Calculated properties

Formula  Case  Theory  Remark  log10 of the prefactor of the reaction from the adsorbed state in s⁻¹ at 400 °C  log k (base 10, k in s⁻¹) for the surface reaction from the adsorbed state at 400 °C
amorphous SiO<sub>2</sub> with 4.1 OH/nm²  reaction O-[C4H12NSi]* + MoOCl4 → O-MoCl4(O[C4H12NSi])* at a full inhibitor layer of bis(dimethylamino)dimethylsilane (bound by SiMe2(NMe2)2 + H* → SiC4H12N* + C2H7N; 2.1 per nm²), 1.45 nm² slab cell, gas phase at 10 Pa  transition-state theory on r²SCAN+rVV10  not checked against measurements; one patch of a glass that a learned potential made; the adsorbed precursor is ionized, so this holds only at about one per cell; the slab has a lower form; with estimated vibrations  11.8  -3.1